Simulation summary

## reaction 7 Al(CH3CH(CH2)CH3)3(g) + Ti(CH3)2Cp2(g) → Al3Ti(s) + 2 Al(CH3CH(CH2)CH3)2(CH3)(g) + 2 AlCp(g) + 17 CH3C(CH2)CH3(g) + 17/2 H2(g)
optB88-vdW//rev-vdW-DF2 results
remark: this method missed its lab check, putting depositions too far uphill
reaction energy (electronic): 14.16 eV
ΔG at 200 °C with each gas at 1 bar: -3.86 eV
ΔG at 300 °C with each gas at 1 bar: -7.07 eV
ΔG at 400 °C with each gas at 1 bar: -10.28 eV

## the reaction Mo((CH3)3CN)2Cl2(g) + 3 H2(g) → Mo(s) + 2 CH3CN(g) + 4 CH4(g) + 2 HCl(g)
optB88-vdW//rev-vdW-DF2 results
remark: this method missed its lab check, putting depositions too far uphill
reaction energy (electronic): 1.62 eV
ΔG at 200 °C with each gas at 1 bar: -1.50 eV
ΔG at 300 °C with each gas at 1 bar: -2.14 eV
ΔG at 400 °C with each gas at 1 bar: -2.76 eV

## reaction 1/2 [RhCl(PF3)2]2(g) + 1/4 [AlH(CH3)2]2(g) → Rh(s) + 1/2 Al(CH3)Cl2(g) + 2 PF3(g) + 1/2 CH4(g)
optB88-vdW//rev-vdW-DF2 results
remark: this method missed its lab check, putting depositions too far uphill
reaction energy (electronic): -0.17 eV
ΔG at 200 °C with each gas at 1 bar: -1.96 eV
ΔG at 300 °C with each gas at 1 bar: -2.31 eV
ΔG at 400 °C with each gas at 1 bar: -2.65 eV

## the reaction Ru(PhEt)(chd)(g) + 10 H2(g) → Ru(s) + C6H6(g) + 8 CH4(g), PhEt: ethylbenzene, chd: 1,3-cyclohexadiene
optB88-vdW//rev-vdW-DF2 results
remark: this method missed its lab check, putting depositions too far uphill
reaction energy (electronic): -8.53 eV
ΔG at 200 °C with each gas at 1 bar: -6.66 eV
ΔG at 300 °C with each gas at 1 bar: -6.56 eV
ΔG at 400 °C with each gas at 1 bar: -6.42 eV

## the reaction Rh(MeCp)(chd)(g) → Rh(s) + 33/4 C(s) + 15/4 CH4(g), chd: 1,3-cyclohexadiene
RPBE//rev-vdW-DF2 results
remark: this method missed its lab check, putting depositions too far uphill
reaction energy (electronic): -4.02 eV
ΔG at 200 °C with each gas at 1 bar: -5.77 eV
ΔG at 300 °C with each gas at 1 bar: -6.10 eV
ΔG at 400 °C with each gas at 1 bar: -6.41 eV

## the reaction Co(Me-amd)2(g) → Co(s) + 2 CH3CN(g) + C2H4(g) + 2 HCN(g) + 3 H2(g), Me-amd: N,N'-dimethylacetamidinate
rev-vdW-DF2 results
remark: this method missed its lab check, putting depositions too far uphill
reaction energy (electronic): 4.94 eV
ΔG at 200 °C with each gas at 1 bar: -0.68 eV
ΔG at 300 °C with each gas at 1 bar: -1.65 eV
ΔG at 400 °C with each gas at 1 bar: -2.61 eV

## the reaction 1.321 NbSi2(s) + NbCl5(g) → 0.4643 Nb5Si3(s) + 5/4 SiCl4(g)
r2SCAN+rVV10//rev-vdW-DF2 results
remark: this method missed its lab check, putting depositions too far uphill
reaction energy (electronic): -0.76 eV
ΔG at 200 °C with each gas at 1 bar: -0.82 eV
ΔG at 300 °C with each gas at 1 bar: -0.83 eV
ΔG at 400 °C with each gas at 1 bar: -0.84 eV

## overall reaction NbCl5(g) + (9/2) SiH3CH3(g) = NbSi2(s) + (5/2) SiCl2(g) + (27/4) H2(g) + (9/2) CH3(g)
r2SCAN+rVV10//rev-vdW-DF2 results
remark: this method missed its lab check, putting depositions too far uphill
reaction energy (electronic): 11.30 eV
ΔG at 200 °C with each gas at 1 bar: 5.36 eV
ΔG at 300 °C with each gas at 1 bar: 4.30 eV
ΔG at 400 °C with each gas at 1 bar: 3.23 eV

## the reaction 7/3 AlH3(N(CH3)3)(g) + 1/3 [CuI]3(g) → CuAl2(s) + 1/3 AlI3(g) + 7/3 N(CH3)3(g) + 7/2 H2(g)
RPBE//rev-vdW-DF2 results
remark: this method missed its lab check, putting depositions too far uphill
reaction energy (electronic): -1.48 eV
ΔG at 200 °C with each gas at 1 bar: -3.54 eV
ΔG at 300 °C with each gas at 1 bar: -3.94 eV
ΔG at 400 °C with each gas at 1 bar: -4.34 eV

## reaction CoH(PF3)4(g) + 3 SiH2Cl2(g) → CoSi(s) + 2 SiHCl3(g) + 4 PF3(g) + 5/2 H2(g)
r2SCAN+rVV10//rev-vdW-DF2 results
remark: this method missed its lab check, putting depositions too far uphill
reaction energy (electronic): 1.56 eV
ΔG at 200 °C with each gas at 1 bar: -1.75 eV
ΔG at 300 °C with each gas at 1 bar: -2.36 eV
ΔG at 400 °C with each gas at 1 bar: -2.97 eV

## reaction RuCp2(g) + 1/2 Si2H6(g) → RuSi(s) + 2 CpH(g) + 1/2 H2(g)
rev-vdW-DF2 results
remark: this method missed its lab check, putting depositions too far uphill
reaction energy (electronic): -1.41 eV
ΔG at 200 °C with each gas at 1 bar: -2.10 eV
ΔG at 300 °C with each gas at 1 bar: -2.25 eV
ΔG at 400 °C with each gas at 1 bar: -2.40 eV

## reaction 4/3 CoAl(s) + [CoCl2]2(g) → 4/3 AlCl3(s) + 10/3 Co(s)
rev-vdW-DF2 results
remark: this method missed its lab check, putting depositions too far uphill
reaction energy (electronic): -5.51 eV
ΔG at 200 °C with each gas at 1 bar: -4.16 eV
ΔG at 300 °C with each gas at 1 bar: -3.89 eV
ΔG at 400 °C with each gas at 1 bar: -3.63 eV